Computed values

Task: estimate the r2SCAN+rVV10 with HSE06 band edges result for C on P's site in AgP15 (space group P-1) (site 2i at 0.12 0.65 0.64).
Answer: unpaired electron count at charge 0 1 and unpaired electron count at charge -1 0.00

Q: What does r2SCAN meta-GGA give for the (102) surface of MgGa2SiN4 (space group I-42m) (ending in MgGa2SiN4 over MgGa2SiN4, from the bulk band edges)?
A: The CBM depth below vacuum is 2.73 eV.